a wurtzite Al0.67Sc0.33N(0001) film sandwiched between two Mo(110) electrodes under short-circuit boundary conditions (8 cation planes thick, ordered alloy with zigzag chains of the rarer cation, bcc Mo strained to fit the film, abrupt single-domain model, with 1/3 N removed for each outermost cation at its top interface, polarized toward the top interface) was studied in LDA on r²SCAN+rVV10 geometries (remark: not checked against measurements), where its out-of-plane electric field in the film (negative if it opposes the polarization) equals -0.4 MV/cm. a short-circuited TiN(111)/Hf0.5Zr0.5O2(001)/TiN(111) capacitor with a polar Pca2_1 film and Ti-terminated electrodes (8 cation planes thick, ordered alloy, rock-salt TiN strained to fit the film, abrupt single-domain model, polarization counted from cubic fluorite, with Hf in place of all the outermost cations at its top interface, polarized toward the top interface) was studied in PBEsol on r²SCAN+rVV10 geometries (remark: not checked against measurements), where its out-of-plane electric field in the film (negative if it opposes the polarization) equals 0.7 MV/cm.